First-principles data

SOGGA gives Sn4Zn2S3Se3 [C2/m] a density of states within about 0.4 eV of the Fermi energy of 0.138 states/eV per atom. LDA predicts that Hf3Nb4N7 [C2/m] has a density of states within about 0.4 eV of the Fermi energy of 0.245 states/eV per atom. optB88-vdW predicts that C12H16Cl2AuN4O2 [P-1] (+1.6% equibiaxial strain in (001)) (remark: doubtful: the average over energy may be far from the value at the Fermi level itself, and can even change the other way) has a density of states within about 0.4 eV of the Fermi energy of 0.074 states/eV per atom. TPSS predicts that Ta3ReS8 [P-6m2] has a density of states within about 0.4 eV of the Fermi energy of 0.598 states/eV per atom. r²SCAN predicts that Ti6Fe5Al [Immm] (at 4 GPa) has a density of states within about 0.4 eV of the Fermi energy of 0.709 states/eV per atom. r²SCAN gives Pb4Si3 [R3m] a density of states within about 0.4 eV of the Fermi energy of 0.282 states/eV per atom. r²SCAN gives In5AlN3As3 [P3m1] a density of states within about 0.4 eV of the Fermi energy of 0.145 states/eV per atom. rev-vdW-DF2 gives TaSn2PtS8 [P3m1] a density of states within about 0.4 eV of the Fermi energy of 0.190 states/eV per atom. HSE06+D3(BJ) gives Sn4Ta4TeSe3 [I4mm] a density of states within about 0.4 eV of the Fermi energy of 0.385 states/eV per atom. optB88-vdW gives Ni7PtSn8 [P-3m1] a density of states within about 0.4 eV of the Fermi energy of 0.460 states/eV per atom. PBEsol predicts that V4Pd5Pt3 [C2] has a density of states within about 0.4 eV of the Fermi energy of 0.784 states/eV per atom. vdW-DF-cx predicts that Fe2InSi [P4/mmm] (spins antiparallel between neighbouring (100) planes) has a density of states within about 0.4 eV of the Fermi energy of 1.099 states/eV per atom and a largest local magnetic moment (spin contribution) of 0.513 Bohr magnetons. PBEsol gives Co6In5Al [Cmmm] a density of states within about 0.4 eV of the Fermi energy of 0.735 states/eV per atom, a spin polarisation in the vicinity of the Fermi level of 2.92 %, a Hill shear modulus of 52.08 GPa, a Young's modulus E in the Hill approximation of 140.5 GPa, a largest local magnetic moment (spin contribution) of 0.395 Bohr magnetons and a polycrystalline Poisson's ratio ν (Hill average) of 0.349. HSE06 predicts that CdGd3O [R-3m] (-1% uniaxial strain parallel to [0001]) has a density of states within about 0.4 eV of the Fermi energy of 0.480 states/eV per atom and a largest local magnetic moment (spin contribution) of 7.087 Bohr magnetons. r2SCAN+SOC gives BaHg2 [Imma] a density of states within about 0.4 eV of the Fermi energy of 0.672 states/eV per atom. r²SCAN gives TiFe2In [P4/mmm] (spins up-up-down-down) a density of states within about 0.4 eV of the Fermi energy of 0.641 states/eV per atom and a largest local magnetic moment (spin contribution) of 2.514 Bohr magnetons. PBEsol predicts that VAu3 [Pm-3m] (ferromagnetic alignment) has a density of states within about 0.4 eV of the Fermi energy of 0.998 states/eV per atom, a spin polarisation in the vicinity of the Fermi level of 52.39 % and a largest local magnetic moment (spin contribution) of 2.503 Bohr magnetons. HSE06 predicts that Mo3VS8 [P63/mmc] has a density of states within about 0.4 eV of the Fermi energy of 0.245 states/eV per atom. r2SCAN+D3(BJ) predicts that C4N5O3 [P-1] (at 4.5 GPa) has a density of states within about 0.4 eV of the Fermi energy of 0.190 states/eV per atom. PBEsol gives V2Co4PtGeSi4 [I4mm] (at 10 GPa) a density of states within about 0.4 eV of the Fermi energy of 0.654 states/eV per atom and a largest local magnetic moment (spin contribution) of 0.000 Bohr magnetons. PBEsol gives CoNiAlSi2 [P2_1/m] a density of states within about 0.4 eV of the Fermi energy of 0.239 states/eV per atom and a ΔE vs. P2/c order of 2.527 meV atom⁻¹. BEEF-vdW predicts that ordered Sr0.75Ca0.25Ag2 [C2] (at 1 GPa) has a density of states within about 0.4 eV of the Fermi energy of 0.393 states/eV per atom. r²SCAN predicts that Gd6TaO12 [R-3] has a density of states within about 0.4 eV of the Fermi energy of 0.226 states/eV per atom, a spin polarisation in the vicinity of the Fermi level of 95.30 % and a largest local magnetic moment (spin contribution) of 6.725 Bohr magnetons. LDA gives NbCuNi [Pma2] a density of states within about 0.4 eV of the Fermi energy of 1.323 states/eV per atom. SG4 gives Sc4InY2As7 [R-3m] (at 4.5 GPa) a density of states within about 0.4 eV of the Fermi energy of 0.205 states/eV per atom. HSEsol predicts that Gd2HgPtAl8Ge4 [C2/m] has a density of states within about 0.4 eV of the Fermi energy of 0.184 states/eV per atom, a spin polarisation in the vicinity of the Fermi level of 10.21 % and a largest local magnetic moment (spin contribution) of 7.117 Bohr magnetons. HSE06 predicts that MgAg2TeSe4 [Imma] (Imma order with 62% unlike pairs) has a density of states within about 0.4 eV of the Fermi energy of 0.300 states/eV per atom. HSEsol predicts that HfZr2Pd4Ge2Si2 [Immm] has a density of states within about 0.4 eV of the Fermi energy of 0.231 states/eV per atom. LDA predicts that Sn7S5Se2 [C2/m] (lattice parameters set to Cd7S5Se2 values) has a density of states within about 0.4 eV of the Fermi energy of 0.114 states/eV per atom. r²SCAN gives C2CuN2Se2 [C2/m] a density of states within about 0.4 eV of the Fermi energy of 0.213 states/eV per atom, a spin polarisation in the vicinity of the Fermi level of -10.58 % and a largest local magnetic moment (spin contribution) of 0.264 Bohr magnetons. r2SCAN+D3(BJ) gives ordered Zr0.2Ti0.8Se2 [P-3m1] (at 2 GPa) a density of states within about 0.4 eV of the Fermi energy of 0.298 states/eV per atom. MS1 gives MoIr [Pnma] (-3% uniaxial strain along [001]) a density of states within about 0.4 eV of the Fermi energy of 0.736 states/eV per atom.